| Formula | Symmetry | System | Method | Remark | Residual resistivity increase per at.% of defects, dilute limit [μΩ cm per at.%] |
|---|---|---|---|---|---|
| cubic cobalt monosilicide | No. 198 | oxygen displaced off-center from the silicon lattice site | RPBE + defect scattering theory | not checked against measurements; only the initial slope, as a whole at.% may add far less; it's magnetic in only some functionals | 985 |